{"compound": "the reaction Ti(Cp)* → Ti* + (Cp)* on Si/Ti-terminated C54-TiSi2(131) (axes a < b < c)", "method": "harmonic transition-state theory on r2SCAN+rVV10//rev-vdW-DF2", "remark": "the same calculation in rev-vdW-DF2 missed its lab check on barriers; a much lower path may exist", "log₁₀ of the forward rate constant kf (s⁻¹) at 200 °C": -7.2, "log₁₀ of the forward rate constant kf (s⁻¹) at 300 °C": -3.6, "log₁₀ of the forward rate constant kf (s⁻¹) at 400 °C": -1.1, "log10 of the reverse rate constant in s⁻¹ at 300 °C, per site at unit coverages": 4.5}